Simulation summary

With DFT (r2SCAN), we obtain for hexagonal Zr$_4$SiC$_2$S in P$\bar{6}$m2 a width of hyperbolic range of 0.00 eV and a mean interband ε2 from 800 to 2500 nm of 30.
Calculations on tetragonal AuAg$_6$Pt in P4/mmm with DFT (r2SCAN) yield a nearest neighbours (Ag–Ag) of 2.86 Å, a nearest neighbours (Pt–Ag) of 2.86 Å and a nearest neighbours (Ag–Au) of 2.88 Å.
Calculations on tetragonal Rh$_4$Y$_3$Ca in P4/mmm with DFT (r2SCAN) yield a reflectance (450 nm) of 32 %, a reflectance (550 nm) of 45 %, a reflectance (633 nm) of 57 % and a reflectance (650 nm) of 59 %.
With DFT (r2SCAN), we obtain for orthorhombic Pt$_2$Ca$_2$Ge$_3$ in Cmcm a mean Bader charge (Ca) of 1.39 e, a mean Bader charge (Pt) of -0.93 e and a mean Bader charge (Ge) of -0.30 e.
With DFT (r2SCAN), we obtain for Cs2CdF5 in P4/mmm a unscreened plasma energy of free electrons of 0.68 eV, a least unscreened plasma energy over polarisations of 0.46 eV, a lowest plasmon of 0.66 eV, an interband onset of 8.01 eV, a width of clear window above plasmon of 7.35 eV and a sunlight absorbed by an opaque piece of 85 %.
With r²SCAN+rVV10, we obtain for copper(II) tetracyanidoborate (CuB2C8N8) in C2/m a mean Bader basin volume (Cu) of 8.9 Å³, a mean Bader basin volume (B) of 1.9 Å³, a mean Bader basin volume (C) of 12.1 Å³ and a mean Bader basin volume (N) of 20.7 Å³.
Calculations on rhombohedral Sr$_{10}$N$_5$Br$_4$Cl in R$\bar{3}$m with r²SCAN shifted to the HSE06 gap yield a refractive index at long wavelengths of 2.09, an electronic permittivity of 4.36, a refractive index at 589 nm of 2.20, a birefringence at long wavelengths of 0.020, a birefringence at 589 nm of 0.020 and a Abbe number of 11.
Calculations on orthorhombic Zr$_6$O$_{11}$ in Pmm2 with DFT (r2SCAN) yield an electron density of states mass of 3.4 m_e, an effective density of conduction states at 300 K of 1.6e+20 per cm³, a distance to the next conduction band of 1.08 eV, a hole mass of 1.7 m_e, a hole density of states mass of 2.4 m_e and an effective density of valence states at 300 K of 9.3e+19 per cm³.
Calculations on NaCu2O2 in Pnma with DFT (r2SCAN) yield a bulk over shear modulus of 2.03, a longitudinal sound speed of 4.88 km/s, a transverse sound speed of 2.66 km/s, a mean sound speed of 2.97 km/s, a Debye temperature of 388 K and a minimum lattice thermal conductivity of 1.1 W/(m K).
Calculations on LaRhC2 in P41 with DFT (r2SCAN) yield a mean Bader charge (La) of 1.75 e, a mean Bader charge (Rh) of -0.18 e and a mean Bader charge (C) of -0.78 e.
With DFT (r2SCAN), we obtain for orthorhombic Cu$_2$GeTe$_2$S in Imm2 a mean interband ε2 from 800 to 2500 nm of 13.
Calculations on triclinic GaCuCOCl$_4$ in P$\bar{1}$ with r²SCAN+rVV10 shifted to the HSE06 gap yield an onset of direct absorption at 1 per μm of 5.16 eV, a theoretical onset above band gap of 0.05 eV, an onset of direct absorption at 10 per μm of 5.38 eV, a direct absorption at 589 nm of 0.00 per μm and an efficiency of an ideal solar cell 0.5 μm thick by direct absorption of 0.0 %.
With DFT (r2SCAN), we obtain for cubic CoRbCs$_2$H$_6$ in Fm$\bar{3}$m a shear modulus of 14.4 GPa, a Young's modulus of 36.0 GPa, a Poisson ratio of 0.25, a density of 4.10 g/cm³, a hydrostatic bulk modulus of 24.1 GPa and a universal anisotropy index of 0.05.
Calculations on monoclinic InPdTi$_2$ in P2$_1$/m with DFT (r2SCAN) yield an elastic constant (C44) of 35.0 GPa, an elastic constant (C55) of 10.8 GPa, an elastic constant (C66) of 61.9 GPa, an elastic constant (C15) of 10.9 GPa, an elastic constant (C25) of -2.4 GPa and an elastic constant (C35) of -5.9 GPa.
With r²SCAN+rVV10, we obtain for C5H3AgN6 in P21/c, No. 14 an energy above hull of 315 meV/atom, a cohesive energy of 4.98 eV/atom and a density of 2.77 g/cm³.
With hybrid DFT (HSE06), we obtain for monoclinic Pu$_3$UCe$_2$N$_6$ in C2/m a theoretical band gap of 0.0 eV.